Calculated properties

formula  space group  system  method  result  expt.
beta-brass (ZnCu)  Pm-3m, no. 221  -  r²SCAN  density of states within about 0.2 eV of the Fermi level 0.239 states/eV per atom; mean Fermi velocity 13.50 10⁵ m/s  -
GaSb  -  -  RPBE+D3  bulk modulus 48 GPa  bulk modulus = 56.5 GPa
Ni7PtCo2Fe2  Pmm2, no. 25  biaxially strained by +3% in the (001) plane  GGA-PBE  density of states within about 0.4 eV of the Fermi level 1.065 states/eV per atom; spin polarisation near the Fermi level -58.43 %; largest spin moment on one atom 2.837 μB; energy relative to the unstrained cell 12.35 meV/atom; mean in-plane stress, positive in tension 5.424 GPa  -
zircon-type CrCaO4  -  (001)-plane biaxial strain: +1.5%, cell clamped out of plane  mBJ  mean electron effective mass 2.48 m_e  -